Simulation summary

LDA on rescaled PBEsol geometries gives the [001]-oriented step edge on the (110) face of Ta [Im3̄m, no. 229] (unreconstructed, monatomic height) (remark: not checked against measurements; not resolved from the numerical error) a step interaction parameter A (E_int/L = A/w² for step length L and terrace width w) of 351 meV Å.
optB88-vdW//rev-vdW-DF2 gives the reaction Al3Sc(s) + AlH3(N(CH3)3)(g) → Al4C3(s) + ScN(s) + 6 H2(g) (remark: this method missed its lab check, putting depositions too far uphill) a reaction energy (electronic) of -2.86 eV, a reaction free energy at 200 °C with each gas at 1 bar of -6.46 eV, a reaction free energy at 300 °C with each gas at 1 bar of -6.99 eV and a reaction free energy at 400 °C with each gas at 1 bar of -7.53 eV.
LAK on r²SCAN geometries gives an O atom (bonded to 3 In and 1 Zn; 2.89 Å from the defect) at an O vacancy holding one H (charge +1; as H on metal; the missing O was bonded to 2 In and 2 Zn; nearest metals In at 1.9 Å, In at 2.4 Å, Zn at 2.8 Å, Zn at 2.8 Å and Zn at 3.0 Å) in a-InGaZnO₄ cooled at a rate of 270 × 10¹² K/s (remark: such values missed their lab check; a learned potential made the glass) a C_Q (e²qQ/h) of ¹⁷O of -2.11 MHz.
RPBE ΔSCF on r²SCAN+rVV10 geometries predicts that a surface Ti atom (bonded to 8 Si, and to S of the adsorbate; level with the adsorbate-free surface's top heavy atom) beside intact adsorbed BuSH on bare C54-TiSi2(001) (coverage 0.64 per nm²) (remark: its lab check passed, but had no case like this; the thin slab distorts; the surface is metastable, as it has a lower form) has a Ti 2p3/2 core-level shift with respect to the substrate line of 0.47 eV.
transition-state theory on rev-vdW-DF2//r²SCAN+rVV10 gives the reaction Mo(PhEt)2 → C16H19Mo* + H* (by C-H scission; Mo(PhEt)2 = bis(ethylbenzene)molybdenum) at a full inhibitor layer of acetylacetone (enol) (bound by Hacac → C5H7O2* + ½ H2; 2.7 per nm²) on bare (110) face of tungsten (1.48 nm² supercell, gas pressure 10 Pa) (remark: not checked against measurements; an unconfirmed saddle; with estimated vibrations) an Arrhenius activation energy at 250 °C, relative to the adsorbed state of 1.50 eV, a base-10 logarithm of the unimolecular rate constant from the adsorbed state in s⁻¹ at 250 °C of -2.8, a decadic logarithm of the reverse reaction rate constant, k in s⁻¹, at 250 °C of 10.0 and a log10 of the reactive sticking probability at 250 °C of -16.1.
rev-vdW-DF2 predicts that the band of the umbrella of CH3 bonded to C (one mode per cell) at the reacting site after the step EtSH → SEt* + H* (EtSH dissociates at a bond to H) on bare (110)-oriented Mo (in-plane cell area of 1.1 nm²) (remark: not checked against measurements; the product may have lower forms) has a surface-normal component of the infrared intensity per cell of 0.0 km/mol.
r²SCAN gives Ti on Si's site next to interstitial H in β-Si3N4 [P63/m] (charge 0, Cs symmetry, local vibrational mode: the 2nd highest of 3, a bend or wag of H across its bond to N) (remark: may lie within the host's longitudinal optical band) a harmonic vibrational frequency of 1141 1/cm and a harmonic LVM frequency for ¹⁵N instead of ¹⁴N at one nitrogen located 1.03 Å from the defect hydrogen of 1136 1/cm.
r²SCAN predicts that wurtzite Ga0.75Sc0.25N with Al on 33.3% of the cation sites (stress-free, one quasi-random Ga20Al16Sc12N48 cell, uniform polarization reversal through the layered hexagonal structure) (remark: the same calculation in r2SCAN+rVV10 missed its lab check; real films switch at far lower fields) has a theoretical intrinsic coercivity from the steepest slope of the polarization-reversal path, forward of 24.5 MV/cm and a homogeneous-switching coercive field from the path's steepest slope, backward of 23.9 MV/cm.